Simulation summary

Formula, Theory, Remark, "Transition-state enthalpy at 298 K (relative to the separated reactants, singlet path, step 2 of 2) [kJ/mol]"
exchange reaction TaBr5(g) + Al(N(CH3)2)3(g) → Ta(N(CH3)2)Br4(g) + Al(N(CH3)2)2Br(g), PBE0-D3(BJ)//ωB97X-D3(BJ), not checked against measurements, -100.5